DFT results

formula	system	method	remark	switching barrier E_b [meV per formula unit]
HfO2:Sr (Pca2₁, 3.12% cation-site substitution, 1.56% of O sites vacant for charge balance)	zero stress, single Hf31SrO63 SQS, lowest-energy unconstrained switching path found, 32 f.u. reversed	r2SCAN+rVV10	not checked against measurements	56.1